Computed values

Task: estimate the ωB97M-V//r²SCAN+rVV10 result for Hf(NMe2)4 adsorbed on hydroxylated monoclinic ZrO2(001), with 7.5 bridging OH per nm² (adsorbed without dissociation, 0.93/nm²) (remark: not checked against measurements; at best metastable, as a reacted form is lower in r2SCAN+rVV10).
Answer: adsorption energy (negative if bound) -2.63 eV

Q: What does harmonic transition-state theory on RPBE//rev-vdW-DF2 give for the reaction Mo(CH2CHCH2)Cp(CO)2* → Mo(CH2CCH2)Cp(CO)2* + H* on Mo(321) precovered with 6.6 CO per nm² (in-plane cell area 1.67 nm²) (remark: the barrier may be far too high, as the path may not begin at the reactant's lowest pose; any barrier to entering the layer is left out; may be too fast, as any rise to the separated fragments isn't counted)?
A: The log10 of the reaction probability per collision from the gas (300 °C, if the layer doesn't block it) is -9.6.

Q: What does RPBE//r²SCAN+rVV10 give for the ligand transfer F* + ZrCl4 → Cl* + ZrFCl3, which hands Cl to a top Si atom (originally bonded to 3 O and 1 F) on α-cristobalite SiO2(101) at a surface fluorine density of 4.9 nm⁻² (surface area of 1.63 nm² per cell) (remark: r2SCAN+rVV10 missed its lab check on barriers; a higher saddle may lie on the way)?
A: The activation barrier (from the adsorbed state) is 1.41 eV, the transition-state energy (relative to the separated reactants) is 1.71 eV, the reverse barrier (from the adsorbed products) is 1.10 eV and the overall barrier (largest rise from any state to a later one, desorption included) is 1.71 eV.

Task: estimate the r²SCAN with semicore states result for an O atom (bonded to 3 Ga at 1.81 to 2.09 Å) in non-crystalline Ga2O3 (quenched sample no. 8, free of defects) (remark: such values missed their lab check; a learned potential made the glass).
Answer: quadrupole coupling C_Q of ¹⁷O -5.52 MHz

Q: What does r2SCAN give for Ar at a vacancy trap on the Al sublattice of Ru2Al3 [I4/mmm, No. 139] (energetically preferred site on the Al sublattice) (remark: not checked against measurements; the small cell strains the interstitial, raising its energy)?
A: The log10 of the vacancies per host atom needed to trap half of the Ar (100 °C) is -74.1, the log10 of the vacancies per host atom needed to trap half of the Ar (400 °C) is -41.4 and the log10 of the vacancies per host atom needed to trap half of the Ar (800 °C) is -26.3.

Q: What does PBEsol on rescaled r²SCAN geometries give for a free-standing 0.94 nm thick (112) film of Al3Hf [I4/mmm] (D022 structure, 4 atomic layers)?
A: The density of states at the Fermi level is 0.440 states/(eV atom).

Q: What does HSE06 give for Be on the Al site next to C on the N site (BeAl–CN) in AlN (charge -1, spin 1/2, about C3v symmetry, nucleus: N with 1 Be at 1.77 Å and 3 Al at 1.88 to 1.89 Å, 3.09 Å from the atom with the most spin, mean of 3 alike)?
A: The principal ¹⁴N hyperfine value (smallest in size) is 4.18 MHz, the principal ¹⁴N hyperfine value (middle in size) is 4.22 MHz, the principal ¹⁴N hyperfine value (largest in size) is 9.35 MHz and the core-polarization part of the isotropic ¹⁴N hyperfine coupling is -1.50 MHz.

Task: estimate the r2SCAN result for an O atom (bonded to 4 In; 3.37 Å from the defect) (the lower in shift of 2 such) at an O vacancy (charge +2; the missing O was bonded to 2 In and 1 Zn; nearest metals In at 2.4 Å, Zn at 2.5 Å, In at 2.6 Å, In at 3.3 Å and In at 3.6 Å) in amorphous oxide with a metal composition of In:Ga:Zn = 10:1:1 (remark: not checked against measurements; a learned potential made the glass; the structure isn't a minimum in HSE06; includes a lasting rearrangement of the glass; without the cell's charged background, about 0.2 eV higher per unit of positive charge; with the core hole its sign may differ).
Answer: initial-state O 1s binding-energy shift (relative to its element's mean in the defect-free film) 0.04 eV and initial-state O 1s binding-energy shift (relative to the same atom without the defect) 0.03 eV

Task: estimate the r²SCAN+rVV10 result for Hf0.5Zr0.5O2, polar orthorhombic Pca21 structure, O sublattice 1.56% vacant with no charge compensation (in-plane cell vectors of the polar phase's (111) plane scaled by -2% biaxial strain, own orientation of lowest energy, one special quasi-random Hf16Zr16O63 cell).
Answer: volume per cation site 32.68 Å³ and mean in-plane stress (positive if tensile) -8.4 GPa

Q: What does HSE06 give for Ga on In's site next to a vacancy of In in bixbyite In2O3 [Ia-3] (in its lowest form at each charge) (remark: its two charges lie on unlike sites or axes; a charge isn't stable at this strain; not checked against measurements)?
A: The transition level above the valence band top at a hydrostatic volume change of +1.5% (-1/-3) is 2.175 eV.

Task: estimate the r2SCAN result for an In atom (bonded to 6 O; 3.83 Å from the defect) at an O vacancy with one H 4.0 Å away (charge -1; as H on metal; the missing O was bonded to 2 In and 1 Ga; the metals nearest to the vacant site are Zn at 1.7 Å, In at 2.0 Å, In at 2.5 Å, Zn at 3.0 Å and Ga at 3.5 Å) in amorphous InGaZnO4 (cooled at 270 K/ps) (remark: such values missed their lab check, which had only other elements; a learned potential made the glass; it may ionize in a larger cell; metals trap two of the electrons, and in HSE06 such forms are almost never as stable as charge +1).
Answer: quadrupole coupling C_Q of ¹¹⁵In 260 MHz and field-gradient asymmetry η 0.26

Task: estimate the r²SCAN with half a core hole result for an O atom (of a hydroxyl; neighbours Ga at 1.85 Å (which has 4 O), Zn at 2.01 Å (5 O); H at 0.966 Å; 0.97 Å from the defect) at interstitial H (charge +1; as a hydroxyl; nearest metals Ga at 2.5 Å, Zn at 2.6 Å, Ga at 2.8 Å, Ga at 3.4 Å and Zn at 3.5 Å) in amorphous Ga-Zn oxide (Ga:Zn = 5:1) (remark: such values missed their lab check; a learned potential made the glass; includes a lasting rearrangement of the glass).
Answer: shift of the onset of the O K-edge absorption (relative to the same atom without the defect) 2.31 eV and shift of the centroid of the O K-edge absorption (relative to the same atom without the defect) 1.50 eV

Task: estimate the r²SCAN molecular dynamics result for the recoil ejection of O from the surface of unterminated rutile SnO2(110) (highest-lying O (2 O-Sn bonds to the surface) kicked 25° from the outward normal at a random open azimuth, 1.29 nm² in-plane cell, 0 K) (remark: not checked against measurements; not converged with the k-mesh).
Answer: threshold recoil energy 6.39 eV and ratio of the threshold recoil energy to the frozen-atom removal energy 1.16

Task: estimate the r²SCAN+rVV10 with HSE06 band edges result for a Ta interstitial (Ta_i) in MgZnSe2 [P-4m2, No. 115] (ordered alloy, at the chemical-potential limit that minimizes the defect formation energy, μ_Ta = -0.11 eV referenced to the element) (remark: a lower state may be missing; an unsure finite-size correction; not checked against measurements).
Answer: formation energy with Fermi level at valence band top (charge +4) -0.03 eV and formation energy with Fermi level at valence band top (charge +3) 0.06 eV

Task: estimate the r²SCAN+rVV10 result for the band of the skeletal bend at C bonded to Ni, O and Ru (mixed with the skeletal bend at Ni bonded to three C and three Ru; the lower in wavenumber of 2 such; one mode per cell) at the reacting site after the step Ni(CO)4 → Ni(CO)3* + CO* on adsorbate-free Ru(0001) (in-plane cell area of 1.0 nm²) (remark: not checked against measurements; the product may have lower forms).
Answer: infrared intensity (per cell, field normal to the surface) 0.0 km/mol

Q: What does LDA give for wurtzite AlN with Mg on 8.33% of the cation sites and Si on 8.33% of the cation sites ((0001) film at +2% biaxial strain, one quasi-random Al40Mg4Si4N48 cell, lowest unconstrained path found for polarization reversal in 48 formula units) (remark: not checked against measurements)?
A: The switching barrier is 76.7 meV per formula unit.

Q: What does LAK on r²SCAN geometries give for an O atom (bonded to 1 In and 2 Ga; 2.90 Å from the defect) at interstitial H (charge +1; as a hydroxyl; nearest metals Ga at 2.3 Å, Ga at 2.4 Å, In at 2.5 Å, Ga at 3.0 Å and In at 3.0 Å) in amorphous In-Ga-O with In:Ga = 1:2 (remark: such values missed their lab check; a learned potential made the glass; the sign means little, as η is near 1)?
A: The quadrupole coupling C_Q of ¹⁷O is -2.26 MHz.

Q: What does a mean-field microkinetic model on optB88-vdW//rev-vdW-DF2 (worse than guessing on published processes) give for thermal ALD of Ir on Ir(211) using Ir(EtCp)(COD) and N2H4 (doses: 10 Pa for 2 s then 100 Pa for 10 s, with 5 s purges, cod: 1,5-cyclooctadiene) (remark: this model missed its lab check; every site acts as a step edge in the model; the precursor already loosens a ligand as it lands; the model has no sink for the precursor's carbon, so any that stays limits growth; no growth of Ir, with solid C favoured; that may be false, as this functional puts deposition too far uphill)?
A: The net Ir growth per cycle (100 °C) is 0.00 atoms/nm², the net Ir growth per cycle (200 °C) is 0.00 atoms/nm² and the net Ir growth per cycle (300 °C) is 0.0055 atoms/nm².

Q: What does r2SCAN give for Ga-doped tetragonal (P42/nmc) Hf0.75Zr0.25O2 with Ga on 6.25% of cation sites and compensating vacancies on 1.56% of O sites (stress-free, Hf23Zr7Ga2O63 SQS supercell, one configuration) (remark: not checked against measurements; the tetragonal cell is distorted, and is tetragonal only on average)?
A: The shortest edge of the pseudocubic cell is 5.072 Å, the middle edge of the pseudocubic cell is 5.088 Å and the longest edge of the pseudocubic cell is 5.201 Å.

Task: estimate the HSE06 result for an added O atom (bonded to 2 Si at 1.59 to 1.68 Å with an angle of 138°; 0.8 Å into the Si from the interface) at a Si dangling bond (backed by three Si, a model of the Pb1 centre) with added O (charge +1; 0.8 Å into the Si from the interface) in a stack of SiO2 layer on the (001) surface of silicon (remark: one small model of the interface; the defect has rebonded away from its first site).
Answer: intrinsic-atomic-orbital (IAO) charge of O (ground state) -0.85 e

Task: estimate the LAK on r²SCAN geometries result for an O atom (bonded to 4 Zn; 3.55 Å from the defect) at an O vacancy (charge 0; the missing O was bonded to 3 In and 1 Zn; nearest metals In at 2.2 Å, In at 2.3 Å, Zn at 2.4 Å, Zn at 3.2 Å and Zn at 3.2 Å) in amorphous oxide with a metal composition of In:Ga:Zn = 2:1:3 (remark: such values missed their lab check; a learned potential made the glass; it may ionize in a larger cell; includes a lasting rearrangement of the glass).
Answer: quadrupole coupling C_Q of ¹⁷O 1.72 MHz

Task: estimate the r²SCAN+rVV10 result for the short-circuited Pd(110)/Pca2_1-Hf0.5Zr0.5O2(001)/Pd(110) heterostructure (8 cation planes thick, ordered alloy, fcc Pd strained to fit the film, abrupt single-domain model, polarization counted from cubic fluorite, polarized from bottom to top, with one O moved from the film's outermost layer into the electrode at the top interface, one per 79 Å², neutral cell, planes counted from the interface that the polarization points away from) (remark: not checked against measurements; an electrode reconstructed; the defect may be spread over several sites).
Answer: defect-induced band shift relative to the Fermi level in cation plane 7 -0.54 eV and defect-induced band shift relative to the Fermi level in cation plane 8 -0.40 eV

Task: estimate the RPBE on rescaled r²SCAN geometries result for O at a vacancy trap on the Nb sublattice of Nb4N3 [I4/mmm, No. 139] (the lowest of the inequivalent Nb sites, O next to 5 Nb, host N displaced off the lattice sites) (remark: not checked against measurements; the lowest interstitial has a host atom off its site, which may take a high barrier to reach; in the undisturbed crystal it would dissolve less, bind to vacancies more strongly and perhaps move faster).
Answer: binding energy of interstitial O to the vacancy (positive if they attract, without zero-point energy) 1.35 eV and binding energy of interstitial O to the vacancy (positive if they attract, with zero-point energy from r2SCAN) 1.34 eV

Q: What does r²SCAN+rVV10 give for the reaction As-Se + HCl → As-Cl + H-Se of one molecule with one As-Se bond in amorphous As2Se3 (at one 2.42 Å bond picked for a low transition state, with the attacked As bonded to 3 Se, and the leaving Se to 2 As at an angle of 105° to the bond) (remark: this method missed its lab check on reaction energies; a learned potential made the glass; the attacked bond doesn't fully break)?
A: The free energy of reaction (each gas at 1 bar, 25 °C) is 0.50 eV, the free energy of reaction (each gas at 1 bar, 400 °C) is 1.01 eV and the free energy of reaction (each gas at 1 bar, 900 °C) is 1.66 eV.

Task: estimate the HSE06 ΔSCF result for a Si atom (bonded to 4 O at 1.58 to 1.77 Å; 3.1 Å from the defect's centre; 5.5 Å into the amorphous SiO2 from the interface) at an O vacancy with added H (charge +3; 4.6 Å into the amorphous SiO2 from the interface) in a stack of a-SiO2-coated a-InGaZnO4 (model structure 2) (remark: atoms' shifts narrowly missed their lab check; one small model of the interface; includes a wider rearrangement of the stack; atoms move off their sites; the passivant doesn't stay bonded at the defect; the frozen core made Si's shifts 12% too large in test molecules).
Answer: core-level Si 2p binding-energy shift (relative to the mean line inside the amorphous SiO2 without the defect) 2.78 eV

Task: estimate the HSE06-D3(BJ)//r²SCAN+rVV10 result for the reaction Zr(N2H4)2* + 4 F* → Zr vacancy + ZrF4(N2H4)2(g) at a top Zr atom (originally bonded to 6 F; already out on the surface, 6.4 Å from its lattice site) on surface-fluorinated monoclinic ZrO2(-111) (F coverage: 18.0 atoms/nm²) (rebuilt surface structure, A_cell = 1.33 nm²) (remark: not checked against measurements; includes a rearrangement of the surface; the surface has many rebuilt forms, and lower ones may exist; the surface is metastable, as it has a lower form).
Answer: desorption energy of the etch product 3.63 eV

Task: estimate the HISS result for Ca on the Hf site next to a H interstitial (Ca_Hf–H_i) in monoclinic HfO2 [P21/c, No. 14] (μ_tot(q = 0) = 1 μB, μ_tot(q = -1) = 0 μB) (remark: one charge is never the lowest (negative U); the host also self-traps holes; such values missed their lab check).
Answer: vertical photoionization energy (hole release from charge 0) 2.78 eV

Task: estimate the transition-state theory on RPBE with r²SCAN+rVV10's prefactor result for a single In adatom at a densely packed step edge of Al(100) (remark: the same calculation in r2SCAN+rVV10 missed its lab check on barriers).
Answer: rate per path of hopping along the step's foot (25 °C) 2.1e+10 s⁻¹ and rate per path of hopping along the step's foot (100 °C) 5e+10 s⁻¹

Task: estimate the RPBE result for a normal Ga–O bond near the HfO2/GaN interface on the (0001) face (0.0 Å into the GaN from interface 1, the Ga face, (0001), of GaN against HfO2, total charge 0, reaction: among the atoms of Ga-O + H2, a step that breaks O-Hf, O-Hf, Hf-O, Hf-O, Hf-H, Hf-O, O-Hf and H-H and forms O-H, O-Hf, Hf-O, O-Hf, Hf-O, Hf-O, Hf-H and Hf-O) (remark: one path at one site in one model; a more direct path may be much lower; may include a change elsewhere in the stack; the top is that of the reactants' approach, before the bond breaks; not checked against measurements).
Answer: energy of the transition state relative to the neutral site alone and H2 in the gas 1.53 eV

Task: estimate the transition-state theory on r²SCAN+rVV10 result for the reaction Si-O + HF → Si-F + H-O of one molecule with one Si-O bond in glassy CaMgSi2O6 (local environment of one typical 1.67 Å bond: 4 O around the attacked Si, 2 Si and 1 Ca around the leaving O, whose remaining bonds make 88° and 111° with that bond) (remark: not checked against measurements; a learned potential made the glass; other bonds change too; the search is unsure in glasses with a metal; includes the molecule's move from another atom, where it may react more easily; rough, as the saddle's unstable mode wasn't resolved; no tunnelling or back reaction).
Answer: log10 of the rate constant in s⁻¹ (once the molecule is beside the bond, 400 °C) 3.3 and log10 of the rate constant in s⁻¹ (once the molecule is beside the bond, 900 °C) 7.4

Task: estimate the r2SCAN result for P interface diffusion at the Cu(111) ∥ β-Si3N4(0001) CSL interface (commensurate 9:1 interface supercell, rotated 0°, Si3N4 strained -0.3%/-0.3%) (remark: this method missed its lab check; an idealized interface).
Answer: migration barrier of the pair of substitutional P and a vacancy on Cu sites (along [-101]) 1.01 eV and migration barrier of the pair of substitutional P and a vacancy on Cu sites (along [1-21]) 1.01 eV

Task: estimate the optB86b-vdW result for an antiparallel bilayer of boron phosphide on MoS2 sliding from AbA Ba to AbA Cb stacking (sites lettered from the bottom, anions in capitals, strained to a common lattice) (remark: not checked against measurements; this method probably binds layers somewhat too strongly).
Answer: interlayer binding energy (in AbA Cb stacking) 25.49 meV/Å², sliding barrier (out of AbA Cb stacking) 28.65 meV per unit cell, sliding barrier per area (out of AbA Cb stacking) 3.257 meV/Å² and sliding barrier (out of AbA Ba stacking) 0.31 meV per unit cell